## Si32P4O74 supercell representing PSG with Si/P = 8, reaction Si-O + HBr → Si-Br + H-O of one molecule with one Si-O bond, representative scissile bond of 1.61 Å, attacked Si center 4-fold coordinated by O, departing O 2-fold by Si with a bond angle of 162°
rev-vdW-DF2 on r2SCAN+rVV10 geometries results
remark: the same calculation in r2SCAN+rVV10 missed its lab check on reaction energies; the glass is a bond-switching model; the attacked bond doesn't fully break
reaction energy ΔE referenced to the isolated molecule and the bare glass, negative if favorable: 1.21 eV

## Al(CH3)I adsorbate on the aluminum-terminated (001) face of θ-CuAl2
rev-vdW-DF2 results
remark: this method missed its lab check
formation energy taking Al(s), CH4(g), HI(g) and H2(g) as the reference states: -1.47 eV

## amorphous InGaZnO4 with 6.9 OH per nm², etch step HBr(g) → Br (on 1 Ga) + H (on 1 O) (HBr splitting its H-Br bond, starting over Zn and O), 1.16 nm² cell
ωB97M-V//r2SCAN+rVV10 results
remark: not checked against measurements; one patch of a glass that a learned potential made; other bonds change too; the surface is metastable, as it has a lower form
relative energy of the most energetically favourable product found for the same dissociation (separated reactants taken as zero, bonding possibly unlike that in the equation): -1.95 eV

## gaseous CFCl, name: chlorofluoromethylene
r2SCAN-D4//ωB97X-D3(BJ) results
remark: not checked against measurements
vertical first electron affinity: 0.70 eV
vertical detachment energy of the anion: 1.70 eV

## 2H-MoS2:Nb (P63/mmc, 12.5% Mo-site substitution, [Nb] = 2.3×10²¹ cm⁻³), layered bulk, neutral dopants in a periodic supercell, undoped r2SCAN+rVV10 lattice parameters, without SOC
HSE06 on r2SCAN+rVV10 geometries results
remark: not checked against measurements
energy of the conduction valley at K relative to the band edge (undoped host): 0.002 eV

## gas-phase reaction SiF4(PH3) → SiF4 + PH3
PBE0-D3(BJ) results
remark: not checked against measurements; a ligand is only loosely held
BDE at 298 K: 4.4 kJ mol⁻¹
reaction entropy ΔS_r (298 K, 1 bar): 92 J/(mol K)

## Si(100)-(2×1):H,NH2 (one of each per dimer, NH2 at the same end of every dimer in a row), band of the antisymmetric N-H stretch of NH2 bonded to Si (2 modes per cell) at the reacting site after the step N-H* + HfCl4 → N-HfCl3* + HCl, 1.2 nm² supercell
r2SCAN+rVV10 results
remark: the product may have lower forms
avg. bond length (stretching bonds): 1.013 Å
interatomic force constant along the bond axis, from the Cartesian Hessian: 41.6 eV/Å²

## cubic AuAl2 (Fm-3m, #225), substitutional Al on the Au sublattice paired with a single Au vacancy
r²SCAN results
remark: not checked against measurements
E_bind for Au vacancy and Al on Au's site (energy released on pairing): 0.05 eV

## an isolated pair of neutral Sb and Xe atoms, lowest electronic state found, head-on collision, by centre-of-mass energy
scalar-relativistic CCSD(T) results
remark: not checked against measurements
internuclear separation at closest approach for E = 1 eV: 2.945 Å
internuclear separation at closest approach for E = 3 eV: 2.405 Å
internuclear separation at closest approach for E = 10 eV: 1.992 Å
internuclear separation at closest approach for E = 30 eV: 1.662 Å
internuclear separation at closest approach for E = 100 eV: 1.308 Å
internuclear separation at closest approach for E = 300 eV: 1.022 Å

## interstitial O2 molecule in amorphous In-Ga-Zn oxide (In:Ga:Zn = 4:2:3), mean over sites next to voids
HSE06 results
remark: a learned potential made the glass; not checked against measurements, and a related check on crystals missed
effective Hubbard correlation energy U of the defect: 0.51 eV

## gaseous SiH2(SMe), name: dihydrido(methanethiolato)silicon
ωB97M-V without VV10//ωB97X-D3(BJ) results
dipole moment: 1.43 D

## hcp Ru, (W_Ru + Va_Ru) complex, at the lowest point of the migration energy curve
r²SCAN results
remark: a rival form or path lies close; the same calculation in PBEsol missed its lab check
lowest eigenvalue of the elastic dipole tensor (positive for lattice expansion): -5.6 eV
P_2, elastic dipole tensor eigenvalue with P_1 ≤ P_2 ≤ P_3 (positive for expansion): -4.0 eV
maximum eigenvalue of the elastic dipole tensor P_ij (positive = expansive): -2.5 eV

## β-Si3N4 (P63/m), Mn on Si's site, charge -2, 5 unpaired electrons, no free-carrier scattering, 1e20 defects/cm³
r2SCAN + T-matrix and Boltzmann transport results
remark: this method missed its lab check on dopants that give free carriers; the defect's scattering is probably a little low; leaves out scattering by the defect's spin or reorientation; this method makes the pure crystal's conductivity far too high
average phonon-defect scattering rate at 2 THz due to force-constant changes only: 1.3 ns⁻¹
average phonon-defect scattering rate at 3 THz due to force-constant changes only: 18 ns⁻¹
average phonon-defect scattering rate at 4 THz due to force-constant changes only: 35 ns⁻¹
average phonon-defect scattering rate at 6 THz due to force-constant changes only: 250 ns⁻¹
average phonon-defect scattering rate at 8 THz due to force-constant changes only: 190 ns⁻¹
average phonon-defect scattering rate at 12 THz due to force-constant changes only: 140 ns⁻¹

## gas-phase reaction GaEt3(PH3) → GaEt3 + PH3
PBE0-D3(BJ) results
remark: this method missed its lab check
BDE at 298 K: 38.1 kJ mol⁻¹
reaction entropy ΔS_r (298 K, 1 bar): 134 J/(mol K)

## amorphous In-Ga-O with In:Ga = 3:1, O atom (bonded to 4 In; 3.29 Å from the defect) at an O vacancy holding two H (charge +2; as one H on metal and a hydroxyl; the missing O was bonded to 3 In; nearest metals In at 1.8 Å, In at 2.2 Å, In at 2.3 Å, In at 3.7 Å and In at 3.7 Å)
LAK on r2SCAN geometries results
remark: such values missed their lab check; a learned potential made the glass
¹⁷O quadrupole coupling constant (C_Q): 2.03 MHz

## Lu-doped monoclinic HfO2 (P21/c) with Lu on 18.8% of cation sites and charge-compensating vacancies on 4.69% of O sites, fully relaxed, single Hf26Lu6O61 SQS
PBEsol results
one third of the trace of the static dielectric tensor at fixed strain: 17.1
smallest principal component of the clamped static dielectric tensor: 15.1
intermediate principal value of the clamped static dielectric tensor: 17.6
maximum principal value of the clamped static dielectric tensor (constant strain): 18.6

## clean CoSi2(111) with the surface stacking sequence Si/Co/Si, Si atom (in ClHSi; bonded to H and Cl, and to Co and Si of the surface) of reacted SiH2Cl2 (split into ClH2Si (on Co and Si) and Cl (on Co and Si)), coverage = 0.91/nm2
r2SCAN ΔSCF on r2SCAN+rVV10 geometries results
remark: not checked against measurements; other products may be lower
ΔBE(Si 2p3/2) vs. Si bonded to 2 H and 2 Cl in SiH2Cl2(g) after adding Φ of the adsorbate-free surface: -2.96 eV
Si 2p3/2 core-level shift excluding final-state screening (vs. Si coordinated to 2 H and 2 Cl in SiH2Cl2 gas, adsorbate-free substrate work function added): 0.27 eV
final-state (screening) part of the Si 2p3/2 shift (relative to Si bonded to 2 H and 2 Cl in gaseous SiH2Cl2, after adding the adsorbate-free surface's work function): -3.23 eV

## amorphous In-Ga-O with In:Ga = 1:2, Ga atom (bonded to 6 O; to 5 O without the defect; 3.19 Å from the defect) at interstitial H (charge -1; as a hydroxyl; nearest metals Ga at 2.3 Å, Ga at 2.5 Å, In at 2.7 Å, Ga at 2.9 Å and In at 3.1 Å)
LAK on r2SCAN geometries results
remark: such values missed their lab check; a learned potential made the glass; metals trap two of the electrons, and in HSE06 such forms are almost never as stable as charge +1
⁷¹Ga quadrupole coupling C_Q (eQV_zz/h): 16.2 MHz

## amorphous Ga-Zn-O with Ga:Zn = 1:5, O atom (bonded to 1 Ga and 3 Zn at 1.86 to 2.38 Å), quenched, defect-free, sample ID 2
LAK on r2SCAN geometries results
remark: such values missed their lab check; a learned potential made the glass
¹⁷O quadrupole coupling constant (C_Q): 4.01 MHz

## hydroxylated α-Al2O3(0001) surface (15.3 bridging OH nm⁻²), reaction O-AlEt2* + H2O → O-AlEt(OH)* + C2H6 (co-reactant's ligand exchange; following O-H* + AlEt3 → O-AlEt2* + C2H6; the grafted Al is bonded to one O and one OH of the surface), surface cell area 1.37 nm²
transition-state theory on HSE06-D3(BJ)//r2SCAN+rVV10 results
remark: r2SCAN+rVV10 missed its lab check on barriers
log10 k (s⁻¹) for barrier crossing from the adsorbed state, 300 °C: 6.3
log10 k (s⁻¹) for barrier crossing from the adsorbed state, 400 °C: 7.1

## gaseous Ga(NH2NH)(CH3)2
ωB97X-D3(BJ) results
dipole moment: 1.37 D

## elementary step *HCN → *CN + *H on the Si/Ti-terminated (131) facet of TiSi2 (C54 structure, a < b < c)
RPBE//rev-vdW-DF2 results
remark: not checked against measurements; the surface itself rearranges
ΔE of reaction with adsorbates at infinite separation: 0.23 eV

## LaAlO3 glass, reaction La-O + HF → La-F + H-O of one molecule with one La-O bond, one representative site: d(La–O) = 2.5 Å, attacked La neighbors 6 O, leaving O neighbors 1 Al + 3 La, ∠La–O–X = 94°, 98°, 141° from this bond
PBE0-D3(BJ) on r2SCAN+rVV10 geometries results
remark: a learned potential made the glass; the molecule falls apart with no barrier
calculated band gap E_g of the simulation cell (Γ point, product): 5.99 eV

## Si on C's site near the interface of SiO2 on the polar faces of 4H-SiC, 0.4 Å into the 4H-SiC from interface 2, the C face, (000-1), of 4H-SiC against SiO2, at a site bonded to 4 Si
HSE06 results
remark: one site in one model; this method missed its lab check
ε_vert(+1 → 0) − E_VBM of 4H-SiC: 0.84 eV
Franck-Condon shift in the final state of the +1 → 0 charge transition: 0.46 eV
ε_vert(0 → +1) − E_VBM of 4H-SiC: 0.07 eV
Franck-Condon shift in the final state of the 0 → +1 charge transition: 0.30 eV
configuration coordinate displacement ΔQ for the +1/0 transition: 1.0 amu^½ Å

## α-GaN, Ca_Ga center, lowest-energy configuration for each charge state
HSE06 results
remark: not checked against measurements
defect level E(+1/0) − E_v, hydrostatic strain with ΔV/V₀ = -1.5%: 0.033 eV
defect level E(+1/0) − E_v, hydrostatic strain with ΔV/V₀ = +1.5%: 0.062 eV
thermodynamic transition level (+1/0) relative to the valence band maximum, uniaxial stress along [100] giving +1% strain, energetically preferred orientation: 0.025 eV

## SiCl/Ir(111), 1.03 nm² surface supercell
rev-vdW-DF2 results
remark: at best metastable in rev-vdW-DF2
Φ at 10.7 adsorbates per nm²: 5.20 eV
q_Bader per adsorbate (average, 10.7 nm⁻²): 0.77 e

## gaseous GaCl3(PH3), name: trichloro(phosphine)gallium
ωB97M-V//ωB97X-D3(BJ) results
remark: not checked against measurements
IE_v: 10.93 eV
adiabatic EA with the anion optimized to a complex of weakly interacting fragments: 1.45 eV
vertical detachment energy of the anion (weakly bound fragments): 3.38 eV

## zinc-blende GaAs (F-43m, #216), Ti_Ga center, overall spin moment 0 μB when the defect charge is +1, 1 μB when it is 0
DD-r2SCAN results
remark: such values missed their lab check
free-to-bound emission linewidth at 0 K (electron capture in charge state +1): 0.12 eV
PL FWHM (0 K, hole capture, initial charge 0): 0.12 eV

## NH3 adsorbed on Mo(110) precovered with 2.7 N(CH3)2 per nm², 1.12 nm² cell
rev-vdW-DF2 results
net Bader charge of the adsorbate: 0.03 e
change in surface work function after adsorption: -0.36 eV
wavenumber of the stiffest harmonic adsorbate mode: 3428 cm-1

## supported Cu_4 cluster on bare WC(0001), W-terminated, unreacted with the surface
RPBE results
remark: the same calculation in r2SCAN+rVV10 missed its lab check
energy of the heaped or upright form less the flat-lying form: 0.69 eV

## the aqueous cleavage of the Si-Br bond of SiH(SiH3)2-Br (a cluster model of silicon after a halogen's etch) by acid hydrolysis with H3O⁺, 3 further explicit waters, etchant at 1 mol/L, associative path
PBE0-D3(BJ)/SMD//B3LYP-D4 results
remark: this method missed its lab check; no saddle was found, so a constrained structure stands in for it; probably too high, as the hydronium must stay beside the bond
Gibbs free energy of the first transition state (Si-O bond formation) relative to the separated reactants at 25 °C: 55.7 kJ mol⁻¹

## RhCl(CO)2* → Rh(CO)2* + Cl* on Rh(111) already carrying 11.9 × 10¹⁴ H adatoms/cm², 1.01 nm² surface supercell
harmonic transition-state theory on RPBE//rev-vdW-DF2 results
remark: may be too fast, as any rise to the separated fragments isn't counted
log10 k_fwd (s⁻¹) at 200 °C: 11.3
log10 k_fwd (s⁻¹) at 300 °C: 11.6
log10 k_fwd (s⁻¹) at 400 °C: 11.9
log10 of the reactive sticking coefficient at 300 °C, neglecting site blocking by the layer: 0.0